ωB97X-D3(BJ) gives the gas-phase reaction between Al(CH3)2Cl and SiCl2 yielding the insertion product Al(SiCl3)(CH3)2 a Hirshfeld charge on Al in the product of 0.52 e and a Hirshfeld charge on Si in the product of 0.19 e.